{"compound": "Co2SiGe", "space_group": "P21", "system": "on the lattice of Ru2SiGe", "method": "SevenNet-0 (machine-learned potential)", "polycrystalline shear modulus in the Voigt-Reuss-Hill approximation [GPa]": 22.95, "E_Hill [GPa]": 62.83, "ν (Hill average)": 0.369, "longitudinal acoustic velocity (polycrystalline average) [km s⁻¹]": 4.135, "transverse elastic wave velocity in the polycrystal [km s⁻¹]": 1.886, "Debye temperature ΘD from the average sound velocity [K]": 262.2}
{"compound": "AgF2H", "space_group": "R-3m", "method": "DFT-PBEsol", "polycrystalline shear modulus in the Voigt-Reuss-Hill approximation [GPa]": 2.96, "E_Hill [GPa]": 8.68, "C11 [GPa]": 46.69, "C12 [GPa]": 41.52, "C13 [GPa]": 49.59}
{"compound": "CaI₂", "space_group": "Pnma", "method": "DFT (LDA)", "polycrystalline shear modulus in the Voigt-Reuss-Hill approximation [GPa]": 8.07, "E_Hill [GPa]": 21.46, "ν (Hill average)": 0.330, "longitudinal acoustic velocity (polycrystalline average) [km s⁻¹]": 2.692, "transverse elastic wave velocity in the polycrystal [km s⁻¹]": 1.357, "Debye temperature ΘD from the average sound velocity [K]": 135.8}
{"compound": "Sc3BiSeO5", "space_group": "P21/m", "method": "MACE-MPA-0 (machine-learned potential)", "polycrystalline shear modulus in the Voigt-Reuss-Hill approximation [GPa]": 43.35, "E_Hill [GPa]": 111.9, "ν (Hill average)": 0.291, "longitudinal acoustic velocity (polycrystalline average) [km s⁻¹]": 5.131, "transverse elastic wave velocity in the polycrystal [km s⁻¹]": 2.787, "Debye temperature ΘD from the average sound velocity [K]": 375.7}
{"compound": "Cd₄LaZn", "space_group": "Pmma", "method": "PET-OMAD-S (machine-learned potential)", "polycrystalline shear modulus in the Voigt-Reuss-Hill approximation [GPa]": 24.93, "E_Hill [GPa]": 65.76, "ν (Hill average)": 0.319, "longitudinal acoustic velocity (polycrystalline average) [km s⁻¹]": 3.409, "transverse elastic wave velocity in the polycrystal [km s⁻¹]": 1.758, "Debye temperature ΘD from the average sound velocity [K]": 207.8}
{"compound": "LiMgSc8Cd2Zn4", "space_group": "P2/m", "method": "PET-OMat-S (machine-learned potential)", "polycrystalline shear modulus in the Voigt-Reuss-Hill approximation [GPa]": 29.64, "E_Hill [GPa]": 76.47, "ν (Hill average)": 0.290, "longitudinal acoustic velocity (polycrystalline average) [km s⁻¹]": 4.743, "transverse elastic wave velocity in the polycrystal [km s⁻¹]": 2.579, "Debye temperature ΘD from the average sound velocity [K]": 313.3}
{"compound": "Ag₃In₂", "space_group": "P3̄m1", "method": "PET-OMat-S (machine-learned potential)", "polycrystalline shear modulus in the Voigt-Reuss-Hill approximation [GPa]": 14.66, "E_Hill [GPa]": 40.93, "total energy with respect to the Fddd structure [meV atom⁻¹]": -26.76, "ν (Hill average)": 0.396, "longitudinal acoustic velocity (polycrystalline average) [km s⁻¹]": 3.185, "transverse elastic wave velocity in the polycrystal [km s⁻¹]": 1.320}
{"compound": "Mg₂Ti₃GaO₈", "space_group": "R3̄m", "method": "SevenNet-0 (machine-learned potential)", "polycrystalline shear modulus in the Voigt-Reuss-Hill approximation [GPa]": 53.00, "E_Hill [GPa]": 142.6, "C11 [GPa]": 210.8, "C12 [GPa]": 116.4, "C13 [GPa]": 113.2, "C33 [GPa]": 288.3}
{"compound": "Sr₄Bi₃SbO₁₄", "space_group": "C2/m", "method": "SevenNet-l3i5 (machine-learned potential)", "polycrystalline shear modulus in the Voigt-Reuss-Hill approximation [GPa]": 59.69, "E_Hill [GPa]": 149.7, "ν (Hill average)": 0.254, "longitudinal acoustic velocity (polycrystalline average) [km s⁻¹]": 5.283, "transverse elastic wave velocity in the polycrystal [km s⁻¹]": 3.033, "Debye temperature ΘD from the average sound velocity [K]": 403.2}
{"compound": "Pt₃PbSb₂", "space_group": "Cmcm", "method": "MACE-MPA-0 (machine-learned potential)", "polycrystalline shear modulus in the Voigt-Reuss-Hill approximation [GPa]": 29.45, "E_Hill [GPa]": 81.00, "ν (Hill average)": 0.375, "longitudinal acoustic velocity (polycrystalline average) [km s⁻¹]": 3.360, "transverse elastic wave velocity in the polycrystal [km s⁻¹]": 1.501, "Debye temperature ΘD from the average sound velocity [K]": 180.1}
{"compound": "MoIr₃Co₂", "space_group": "C2/m", "method": "MACE-MPA-0 (machine-learned potential)", "polycrystalline shear modulus in the Voigt-Reuss-Hill approximation [GPa]": 135.2, "E_Hill [GPa]": 347.1, "ν (Hill average)": 0.284, "longitudinal acoustic velocity (polycrystalline average) [km s⁻¹]": 5.265, "transverse elastic wave velocity in the polycrystal [km s⁻¹]": 2.893, "Debye temperature ΘD from the average sound velocity [K]": 402.8}
{"compound": "Mn₅Al₆", "space_group": "Immm", "method": "MACE-MPA-0 (machine-learned potential)", "polycrystalline shear modulus in the Voigt-Reuss-Hill approximation [GPa]": 52.59, "E_Hill [GPa]": 134.7, "ν (Hill average)": 0.281, "longitudinal acoustic velocity (polycrystalline average) [km s⁻¹]": 6.059, "transverse elastic wave velocity in the polycrystal [km s⁻¹]": 3.344, "Debye temperature ΘD from the average sound velocity [K]": 460.2}
{"compound": "MnPt₃Pd", "space_group": "Imm2", "method": "MACE-MPA-0 (machine-learned potential)", "remark": "not the ground state", "polycrystalline shear modulus in the Voigt-Reuss-Hill approximation [GPa]": 68.37, "E_Hill [GPa]": 184.7, "ν (Hill average)": 0.350, "longitudinal acoustic velocity (polycrystalline average) [km s⁻¹]": 4.277, "transverse elastic wave velocity in the polycrystal [km s⁻¹]": 2.053, "Debye temperature ΘD from the average sound velocity [K]": 276.9}
{"compound": "Ba₃ScO", "space_group": "Pm3̄m", "method": "MACE-MPA-0 (machine-learned potential)", "polycrystalline shear modulus in the Voigt-Reuss-Hill approximation [GPa]": 13.05, "E_Hill [GPa]": 33.00, "C11 [GPa]": 35.68, "C12 [GPa]": 17.22, "C44 [GPa]": 16.45, "ν (Hill average)": 0.265}
{"compound": "Cu₃SiTe₄", "space_group": "I4̄2m", "method": "PET-OMat-S (machine-learned potential)", "polycrystalline shear modulus in the Voigt-Reuss-Hill approximation [GPa]": 15.78, "E_Hill [GPa]": 43.14, "C11 [GPa]": 67.00, "C12 [GPa]": 47.12, "C13 [GPa]": 47.28, "C33 [GPa]": 67.62}
{"compound": "Rb₂GeH₅F", "space_group": "I4mm", "system": "lattice parameters set to Rb₂SiH₅F values", "method": "DFT-PBEsol", "polycrystalline shear modulus in the Voigt-Reuss-Hill approximation [GPa]": 9.58, "E_Hill [GPa]": 24.83, "C11 [GPa]": 37.97, "C12 [GPa]": 14.17, "C13 [GPa]": 13.41}
{"compound": "WNiGa", "space_group": "Cmmm", "method": "SevenNet-l3i5 (machine-learned potential)", "remark": "doubtful: it relaxed to a cell whose proportions differ from the given one's by over 8%", "polycrystalline shear modulus in the Voigt-Reuss-Hill approximation [GPa]": 47.82, "E_Hill [GPa]": 133.0, "ν (Hill average)": 0.390, "longitudinal acoustic velocity (polycrystalline average) [km s⁻¹]": 4.600, "transverse elastic wave velocity in the polycrystal [km s⁻¹]": 1.951, "Debye temperature ΘD from the average sound velocity [K]": 274.1}
{"compound": "Ba₃OS₂", "space_group": "P3̄m1", "system": "P3m1 ordered phase, 17% dissimilar pairs", "method": "SevenNet-l3i5 (machine-learned potential)", "polycrystalline shear modulus in the Voigt-Reuss-Hill approximation [GPa]": 21.40, "E_Hill [GPa]": 55.52, "C11 [GPa]": 67.61, "C12 [GPa]": 35.04, "C13 [GPa]": 32.69, "C33 [GPa]": 74.63}
{"compound": "IrAgS4", "space_group": "P2/m", "method": "PET-MAD-S 1.6 (machine-learned potential)", "polycrystalline shear modulus in the Voigt-Reuss-Hill approximation [GPa]": 40.98, "E_Hill [GPa]": 99.99, "ν (Hill average)": 0.220, "longitudinal acoustic velocity (polycrystalline average) [km s⁻¹]": 4.288, "transverse elastic wave velocity in the polycrystal [km s⁻¹]": 2.569, "Debye temperature ΘD from the average sound velocity [K]": 316.6}
{"compound": "ordered Ge₀.₁₂₅Si₀.₈₇₅", "space_group": "P4̄m2", "method": "GFN1-xTB (tight binding)", "polycrystalline shear modulus in the Voigt-Reuss-Hill approximation [GPa]": 44.32, "E_Hill [GPa]": 112.9, "C11 [GPa]": 149.2, "C12 [GPa]": 39.05, "C13 [GPa]": 61.62}
{"compound": "ordered TaPdAl₀.₅In₀.₅", "space_group": "P4̄m2", "method": "SevenNet-l3i5 (machine-learned potential)", "polycrystalline shear modulus in the Voigt-Reuss-Hill approximation [GPa]": 30.48, "E_Hill [GPa]": 85.49, "C11 [GPa]": 189.0, "C12 [GPa]": 131.2, "C13 [GPa]": 118.2, "C33 [GPa]": 198.8}
{"compound": "Ni₇AuSn₈", "space_group": "P3̄m1", "method": "SevenNet-0 (machine-learned potential)", "polycrystalline shear modulus in the Voigt-Reuss-Hill approximation [GPa]": 22.34, "E_Hill [GPa]": 62.35, "C11 [GPa]": 115.3, "C12 [GPa]": 90.02, "C13 [GPa]": 81.92, "C33 [GPa]": 168.8}
{"compound": "GaAl₄N₂P₃", "space_group": "I4̄m2", "method": "PET-OMAD-S (machine-learned potential)", "polycrystalline shear modulus in the Voigt-Reuss-Hill approximation [GPa]": 53.59, "E_Hill [GPa]": 138.7, "C11 [GPa]": 197.0, "C12 [GPa]": 56.97, "C13 [GPa]": 93.19, "C33 [GPa]": 133.9}
{"compound": "V₇Co", "space_group": "Im3̄m", "method": "PET-OMat-S (machine-learned potential)", "polycrystalline shear modulus in the Voigt-Reuss-Hill approximation [GPa]": 34.66, "E_Hill [GPa]": 97.88, "C11 [GPa]": 302.9, "C12 [GPa]": 126.9, "C44 [GPa]": 16.38, "ν (Hill average)": 0.412}
{"compound": "Hf6N6TeS2", "space_group": "P-31m", "method": "DFT-PBEsol", "polycrystalline shear modulus in the Voigt-Reuss-Hill approximation [GPa]": 83.07, "E_Hill [GPa]": 213.8, "C11 [GPa]": 284.5, "C12 [GPa]": 145.5, "C13 [GPa]": 95.83}
{"compound": "RbLiGeF6", "space_group": "P312", "method": "DFT-PBEsol", "polycrystalline shear modulus in the Voigt-Reuss-Hill approximation [GPa]": 14.08, "E_Hill [GPa]": 36.49, "C11 [GPa]": 51.45, "C12 [GPa]": 21.48, "C13 [GPa]": 18.72}
{"compound": "ordered V₃W₀.₅Mo₀.₅", "space_group": "P4/mmm", "method": "SevenNet-l3i5 (machine-learned potential)", "polycrystalline shear modulus in the Voigt-Reuss-Hill approximation [GPa]": 27.34, "E_Hill [GPa]": 78.68, "C11 [GPa]": 249.6, "C12 [GPa]": 209.1, "C13 [GPa]": 185.3, "C33 [GPa]": 276.0}
{"compound": "Ta₇Cu₆", "space_group": "R3̄m", "method": "EAM (force field)", "polycrystalline shear modulus in the Voigt-Reuss-Hill approximation [GPa]": 29.93, "E_Hill [GPa]": 83.53, "C11 [GPa]": 209.2, "C12 [GPa]": 118.3, "C13 [GPa]": 85.97, "C33 [GPa]": 201.8}
{"compound": "YCo₂Mg₃", "space_group": "P6/mmm", "method": "MACE-MPA-0 (machine-learned potential)", "polycrystalline shear modulus in the Voigt-Reuss-Hill approximation [GPa]": 33.12, "E_Hill [GPa]": 83.52, "C11 [GPa]": 88.01, "C12 [GPa]": 39.57, "C13 [GPa]": 40.45, "C33 [GPa]": 109.5}
{"compound": "ordered Ba₀.₅Sr₀.₅ScF₅", "space_group": "C2", "method": "PET-MAD-S 1.6 (machine-learned potential)", "polycrystalline shear modulus in the Voigt-Reuss-Hill approximation [GPa]": 19.72, "E_Hill [GPa]": 52.98, "ν (Hill average)": 0.343, "longitudinal acoustic velocity (polycrystalline average) [km s⁻¹]": 4.983, "transverse elastic wave velocity in the polycrystal [km s⁻¹]": 2.434, "Debye temperature ΘD from the average sound velocity [K]": 310.6}
{"compound": "KPN₂", "space_group": "Fd3̄m", "method": "DFT-PBEsol", "polycrystalline shear modulus in the Voigt-Reuss-Hill approximation [GPa]": 103.5, "E_Hill [GPa]": 259.6, "C11 [GPa]": 251.9, "C12 [GPa]": 137.2, "C44 [GPa]": 153.7}
{"compound": "ordered YTa₀.₇₅Nb₀.₂₅O₄", "space_group": "C2", "method": "MACE-MPA-0 (machine-learned potential)", "polycrystalline shear modulus in the Voigt-Reuss-Hill approximation [GPa]": 61.14, "E_Hill [GPa]": 159.0, "ν (Hill average)": 0.300, "longitudinal acoustic velocity (polycrystalline average) [km s⁻¹]": 5.616, "transverse elastic wave velocity in the polycrystal [km s⁻¹]": 3.002, "Debye temperature ΘD from the average sound velocity [K]": 427.7}